compound, space group, system, method, surface energy [J/m²]
PdNi (10-10) surface, R-3m, 6.1 Å thick, MACE-MPA-0 (machine-learned potential), 1.64